Within r²SCAN+U, FeAg₃O₄ (I-42m, no. 121) is found to have a DOS at the Fermi level of 0.49 per eV per atom.

Zn₅Ge (Cmmm, no. 65) was studied in r2SCAN meta-GGA, where its DOS at the Fermi level equals 0.28 per eV per atom.

Within r²SCAN+rVV10, CdAgSb (F-43m, no. 216) is found to have a DOS at the Fermi level of 0.28 per eV per atom.

Within r2SCAN meta-GGA, GaZnRh₂Sr₂ (Ibam, no. 72) is found to have a DOS at the Fermi level of 0.35 per eV per atom.

Within r²SCAN+rVV10, SnMn₄Te₈ (R-3m, no. 166) is found to have a DOS at the Fermi level of 0.41 per eV per atom.

Within r2SCAN meta-GGA, Ti₆Si₂S (P-62m, no. 189) is found to have a DOS at the Fermi level of 0.65 per eV per atom.

NbFe4Sn (F-43m) was studied in r2SCAN meta-GGA, where its DOS at the Fermi level equals 0.22 per eV per atom.

Within r2SCAN meta-GGA, WV₁₂Si₃ (Pmmm, no. 47) is found to have a DOS at the Fermi level of 0.93 per eV per atom.

Within r2SCAN meta-GGA, Ni₂TiSi₃ (I4/mmm, no. 139) is found to have a DOS at the Fermi level of 0.40 per eV per atom.

Co₆Y₁₂Te (Im-3, no. 204) was studied in r2SCAN meta-GGA, where its DOS at the Fermi level equals 0.57 per eV per atom.

Rh₃Mg₅ (I4/mmm, no. 139) was studied in r2SCAN meta-GGA, where its DOS at the Fermi level equals 0.29 per eV per atom.

Within r2SCAN meta-GGA, Pb₃Li₈ (R-3m, no. 166) is found to have a DOS at the Fermi level of 0.19 per eV per atom.

Within r²SCAN+rVV10, La₃Ba₂Se₆ (C2/m, no. 12) is found to have a DOS at the Fermi level of 0.32 per eV per atom.

ZrIrPdCu (Pmmm) was studied in r2SCAN meta-GGA, where its DOS at the Fermi level equals 0.19 per eV per atom.

Within r2SCAN meta-GGA, Cu₂Pd₃Mg₂ (C2/m, no. 12) is found to have a DOS at the Fermi level of 0.34 per eV per atom.

Within r2SCAN meta-GGA, Pd6Al2B (Fm-3m) is found to have a DOS at the Fermi level of 0.38 per eV per atom.

Pt₃Pd₃Mn₂ (Pmmm, no. 47) was studied in r2SCAN meta-GGA, where its DOS at the Fermi level equals 0.84 per eV per atom.

AgCoBaP (P4/nmm, no. 129) was studied in r2SCAN meta-GGA, where its DOS at the Fermi level equals 0.55 per eV per atom.

PtScP (P-62m, no. 189) was studied in r2SCAN meta-GGA, where its DOS at the Fermi level equals 0.13 per eV per atom.

Zr₂Ba₃O₆ (I4/mmm, no. 139) was studied in r2SCAN meta-GGA, where its DOS at the Fermi level equals 0.10 per eV per atom.

Ni8Si2Sb (C2/m) was studied in r2SCAN meta-GGA, where its DOS at the Fermi level equals 0.66 per eV per atom.

Within r2SCAN meta-GGA, Pd₆MgAs₂ (C2/m, no. 12) is found to have a DOS at the Fermi level of 0.34 per eV per atom.

ZnRh₆Y₅ (Immm, no. 71) was studied in r2SCAN meta-GGA, where its DOS at the Fermi level equals 0.27 per eV per atom.

Within r2SCAN meta-GGA, Ca8Ga2Al (C2/m) is found to have a DOS at the Fermi level of 0.28 per eV per atom.

Within r2SCAN meta-GGA, SnPd₂P (Pnma, no. 62) is found to have a DOS at the Fermi level of 0.27 per eV per atom.

Ta6NiAl2 (P-62m) was studied in r2SCAN meta-GGA, where its DOS at the Fermi level equals 0.54 per eV per atom.

AuPd₃Zr₂ (P4mm, no. 99) was studied in r2SCAN meta-GGA, where its DOS at the Fermi level equals 0.30 per eV per atom.

Within r2SCAN meta-GGA, Ga₃Tb₅ (I4/mcm, no. 140) is found to have a DOS at the Fermi level of 0.73 per eV per atom.

AlFePt₂ (Pmmm, no. 47) was studied in r2SCAN meta-GGA, where its DOS at the Fermi level equals 0.47 per eV per atom.

Within r2SCAN meta-GGA, Nb6VFe (I4/mmm) is found to have a DOS at the Fermi level of 0.87 per eV per atom.

Ir₂VTiCa (I-4m2, no. 119) was studied in r2SCAN meta-GGA, where its DOS at the Fermi level equals 0.71 per eV per atom.

NbRu6Al5 (Immm) was studied in r2SCAN meta-GGA, where its DOS at the Fermi level equals 0.65 per eV per atom.